Neutral V_Al in Ru₂AlB₂ (Cmmm) was studied in r²SCAN, where its change of the net moment by a vacancy equals 0.00 μB.